Calculated properties

When O_i in the interfacial region of SiO2 on Si(110) (4.8 Å inside a-SiO2 from interface 1, Si coordination number 2 (q = 0) and 2 (q = -2)) is calculated with HSE06 hybrid DFT (remark: one site in one model; the defect moves or rebonds away from this site; not converged with the cell's size; its depth differs with its charge; this method missed its lab check), the effective U for charge state -1 is -1.58 eV.
When a silicon vacancy close to the Si(001)/HfO2 interface (1.6 Å into the Si from interface 2, the lower (001) face of Si against HfO2, at a site bonded to 4 Si) is calculated with HISS (remark: one site in one model; a nearby site is lower; a lower state of another sort isn't counted; the defect moves or rebonds away from this site; includes a wider rearrangement of the stack; not converged with the cell's size; a charge may be bound only by the small cell; the same calculation in HSE06 missed its lab check), the effective U for charge state 0 is -1.37 eV.
When interstitial C near the interface of SiO2 with the polar 4H-SiC faces, (0001) and (000-1) (2.1 Å into the amorphous SiO2 from interface 1, the Si face, (0001), of 4H-SiC against SiO2, bonded to 1 O at charge +2, bonded to 1 H + 1 O + 1 Si at charge -1) is calculated with HISS (remark: one site in one model; its rebonding leaves an atom further out short of a bond; the defect moves or rebonds away from this site; its depth differs with its charge; the same calculation in HSE06 missed its lab check), the effective U for charge state +1 is -1.17 eV.
When V_N near the interface of coherently strained Al0.5Ga0.5N on GaN(0001) (0.9 Å into GaN from interface 2, N-face GaN (000-1) / Al0.5Ga0.5N, mixed 1 Al, 3 Ga coordination) is calculated with HISS (remark: one site in one model; the same calculation in HSE06 missed its lab check), the effective U for charge state +2 is -0.16 eV, the effective U for charge state +1 is 2.81 eV and the effective U for charge state 0 is 0.17 eV.
We ran HISS on vacant O site near the boundary between Al2O3 and In0.5Ga0.5As(110) (0.8 Å into the amorphous Al2O3 from interface 2, the lower (110) face of In0.5Ga0.5As against Al2O3, at a site bonded to 2 Al + 1 Ga) (remark: one site in one model; includes a wider rearrangement of the stack; not converged with the cell's size; the same calculation in HSE06 missed its lab check) and found that its effective U for charge state -1 is 0.42 eV.
We ran TASK on In_Si near the a-SiO2/a-InGaZnO4 interface (at a depth of 1.4 Å in amorphous SiO2 from interface 1, 4-fold coordinated by O) (remark: one site in one model; the same calculation in HSE06 missed its lab check) and found that its effective U for charge state 0 is -0.19 eV.
When interstitial O near the interface of amorphous Al2O3 on amorphous In3GaZn2O8 (1.5 Å into the amorphous Al2O3 from interface 2, bonded to 2 O at charge +2, bonded to 2 Al + 1 Ga at charge -2) is calculated with HSE06 hybrid DFT (remark: one site in one model; not converged with the cell's size; its depth differs with its charge; this method missed its lab check), the effective U for charge state +1 is 0.45 eV.
We ran TASK on vacant Al site near the boundary between Al2O3 and Al0.25Ga0.75N(0001) (in Al0.25Ga0.75N, 3.4 Å from interface 1 (Al0.25Ga0.75N (0001), Ga face, against Al2O3), 4 N neighbours) (remark: one site in one model; the defect moves or rebonds away from this site; the same calculation in HSE06 missed its lab check) and found that its effective U for charge state +3 is 1.53 eV.
When an O vacancy near the interface of orthorhombic HfO2(100) on amorphous SiO2 (at a depth of 2.1 Å in amorphous SiO2 from interface 2, 2-fold coordinated by Si) is calculated with TASK (remark: one site in one model; not converged with the cell's size; the same calculation in HSE06 missed its lab check), the effective U for charge state +1 is -1.96 eV.
We ran HISS on Al_Hf near the a-HfO2/a-InGaZn4O7 interface (at a depth of 1.0 Å in amorphous HfO2 from interface 1, 5-fold coordinated by O) (remark: one site in one model; involves a charge at which the stack's own anions bond to each other; not converged with the cell's size; the same calculation in HSE06 missed its lab check) and found that its effective U for charge state 0 is -0.79 eV.
We ran HSE06 hybrid DFT on V_O near the a-La2O3/a-HfO2 interface (at a depth of 5.2 Å in amorphous HfO2 from interface 2, 3-fold coordinated by Hf) (remark: one site in one model; includes a wider rearrangement of the stack; not converged with the cell's size; a lower structure may be missing; this method missed its lab check) and found that its effective U for charge state +1 is -0.44 eV.
We ran HISS on interstitial O near the SiO2/GaN(1-100) interface (5.4 Å into the GaN from interface 1, bonded to 4 Ga at charge +2, bonded to 1 Ga + 1 N at charge 0) (remark: one site in one model; includes a wider rearrangement of the stack; the defect moves or rebonds away from this site; the same calculation in HSE06 missed its lab check) and found that its effective U for charge state +1 is 0.17 eV.
We ran r2SCAN meta-GGA on interstitial O near the a-HfO2/a-In2O3 interface (1.4 Å from interface 1 in a-In2O3, coordinated by 2 In and 1 O in the +2 charge state and by 4 In in the -2 charge state) (remark: one site in one model; not converged with the cell's size; its depth differs with its charge; the same calculation in HSE06 missed its lab check) and found that its effective U for charge state 0 is 1.08 eV.
When an interstitial Ge defect in the near-interface region of a HfO2/SiO2/Si0.75Ge0.25(001) stack with the Si0.75Ge0.25 strained to match Si (0.3 Å into the Si0.75Ge0.25 from interface 4, the lower (001) face of Si0.75Ge0.25 against SiO2, bonded to 3 Ge + 2 Si at charge +2, bonded to 1 Ge + 1 H + 1 Si at charge -1) is calculated with HISS (remark: one site in one model; the defect moves or rebonds away from this site; the same calculation in HSE06 missed its lab check), the effective U for charge state +1 is -0.42 eV and the effective U for charge state 0 is 2.25 eV.
We ran HSE06 hybrid DFT on As on Ga's site near the interface of HfO2 on GaAs(110) (1.1 Å into the GaAs from interface 2, the lower (110) face of GaAs against HfO2, at a site bonded to 3 As + 1 O) (remark: one site in one model; includes a wider rearrangement of the stack; not converged with the cell's size; this method missed its lab check) and found that its effective U for charge state 0 is 1.30 eV.
We ran TASK on an extra oxygen atom in an interstitial position near the boundary between HfO2 (amorphous) and WSe2 (monolayer) (0.2 Å into the monolayer WSe2 from interface 1, bonded to 1 Hf + 1 Se at charge 0, bonded to 3 Hf at charge -2) (remark: one site in one model; the defect moves or rebonds away from this site; not converged with the cell's size; its depth differs with its charge; the same calculation in HSE06 missed its lab check) and found that its effective U for charge state -1 is -3.20 eV.